Computed values

formula & space group & method & mass that the first step gives off as H2 [%] \\
\hline
alpha-LiAlH4 & P21/c & DFT-r2SCAN & 5.31 \\
SrNiH$_{6}$ & R$\bar{3}$m & DFT-r2SCAN & 1.32 \\
HfV$_{2}$H$_{4}$ & I4$_{1}$/a & DFT-r2SCAN & 0.18 \\
Rb2AlH5 & Pnma & DFT-r2SCAN & 1.49 \\
LiBH$_{4}$ phase III & - & DFT-r2SCAN & 10.03 \\
LiMgAlH$_{6}$ & R3 & DFT-r2SCAN & 3.14 \\